crystal & space group & case & theory & remark & result \\
\hline
amorphous phase of GeS$_2$ & - & one triplet O2 molecule, bottleneck geometry for a single cell: centre to nearest atom of the empty glass 2.51 Å, shortest guest–glass separation O···S 3.06 Å & r2SCAN on r2SCAN+rVV10 geometries & not checked against measurements; a learned potential made the glass; the search can miss sites where the gas takes an electron or reacts & E$_a$ for permeation (highest transition state on the easiest route through the glass vs. the free gas) 0.51 eV; diffusion barrier (highest point on the lowest-barrier path through the glass, relative to the lowest-energy site) 0.48 eV \\
ZrB2 & P6/mmm & Y migration by the vacancy mechanism, on Zr's site, paired with a vacancy of Zr & optB86b-vdW on r2SCAN geometries & the same calculation in r2SCAN missed its lab check; may not be converged with the cell's size & extrinsic diffusion activation energy (fixed vacancy concentration) 6.08 eV \\
amorphous phase of Zn$_2$SiO$_4$ & - & reaction Si-O + NH3 → Si-NH2 + H-O of one molecule with one Si-O bond, one reaction site chosen for a low transition state: 1.6 Å bond, attacked Si 4-fold coordinated by O, leaving O linked to 1 Si and 1 Zn at 109° from the bond & PBE0-D3(BJ) on r2SCAN+rVV10 geometries & barely checked against measurements; a learned potential made the glass; other bonds change too; probably about 0.2 eV too low, to judge by coupled cluster on molecules; the search is unsure in glasses with a metal; includes the molecule's move from another atom, where it may react more easily; leaves out any barrier to the bond's final parting & activation energy relative to the molecule's lowest-energy state next to the bond 1.08 eV \\
anatase TiO2 with 2 In for Ti and 1 W for Ti in 16 formula units & - & lowest arrangement found, stress-free, space group C2 & DFT (PBEsol) & not checked against measurements & frequency of the lowest optical mode at Γ in the 48-atom cell without LO-TO splitting 54 cm^-1; highest optic-mode wavenumber at the Brillouin-zone centre (cell of 48 atoms, LO–TO splitting omitted) 885 cm^-1 \\